Computed values

crystal; system; method; remark; result
pristine tungsten (100) surface; one impact of a neutral 8 eV He atom, normal impact, aim point at in-plane distances of 1.86 and 1.91 Å from two outermost-layer W atoms, sample at 0 K, depths referenced to the topmost host atom, negative outward; r2SCAN molecular dynamics; one trajectory, not a mean; "kinetic energy of the slab (at 0.7 fs) 0.00 eV; kinetic energy of the slab (at 4 fs) 0.00 eV; kinetic energy of the slab (at 7.4 fs) 0.00 eV; kinetic energy of the slab (at 10.9 fs) 0.00 eV; kinetic energy of the slab (at 14.7 fs) 0.01 eV; kinetic energy of the slab (at 19.3 fs) 0.04 eV"
pristine platinum (111) surface; one impact of a neutral 4 eV Xe atom, incidence angle 45° from the surface normal, impact parameters 1.59 and 1.69 Å to two top-layer Pt atoms, slab at 0 K, depth measured from the topmost host atom, positive inward; r2SCAN molecular dynamics; one trajectory, not a mean; "kinetic energy of the slab (at 143.3 fs) 0.32 eV; kinetic energy of the slab (at 173.3 fs) 0.75 eV; kinetic energy of the slab (at 245.3 fs) 0.55 eV; kinetic energy of the slab (at 281.3 fs) 0.45 eV; kinetic energy of the slab (at 317.3 fs) 0.62 eV; kinetic energy of the slab (at 389.3 fs) 0.96 eV"
Si(100)-2×1 fully covered by Cl-Si-Si-Cl dimers; one impact of a neutral 50 eV Ar atom, incident along the normal, aimed at a point 0.1 Å from the highest atom, which is Cl, on a line that passes 0.10 Å from Cl 1.9 Å above the top and 0.67 Å from Si at the top, slab at 0 K, depths below the host's highest atom, negative above it; r2SCAN molecular dynamics; one trajectory, not a mean; "kinetic energy of the slab (at 54.7 fs) 31.21 eV; kinetic energy of the slab (at 92.1 fs) 20.60 eV; kinetic energy of the slab (at 133.7 fs) 13.58 eV; kinetic energy of the slab (at 173.9 fs) 10.92 eV; kinetic energy of the slab (at 215.9 fs) 15.22 eV; kinetic energy of the slab (at 256.8 fs) 14.74 eV"
graphite(0001) surface; one impact of a neutral 14 eV Ar atom, incidence angle 45° from the surface normal, impact parameters 1.90 and 0.92 Å to two top-layer C atoms, slab at 0 K, depth measured from the topmost host atom, positive inward; r2SCAN molecular dynamics; one trajectory, not a mean; "kinetic energy of the slab (at 58.6 fs) 3.23 eV; kinetic energy of the slab (at 70.8 fs) 3.80 eV; kinetic energy of the slab (at 82.8 fs) 3.36 eV; kinetic energy of the slab (at 94.8 fs) 3.80 eV; kinetic energy of the slab (at 106.8 fs) 3.15 eV; kinetic energy of the slab (at 147.7 fs) 3.32 eV"
clean monoclinic HfO2(-111) surface; one impact of a neutral 50 eV Ar atom, incidence along the surface normal, impact parameter 0.83 Å with respect to O at 1.0 Å depth and 1.46 Å with respect to Hf at 1.5 Å depth, surface temperature 0 K, depth counted downward from the top host atom; r2SCAN molecular dynamics; one trajectory, not a mean; "kinetic energy of the slab (at 380.4 fs) 13.15 eV; kinetic energy of the slab (at 420.8 fs) 12.72 eV"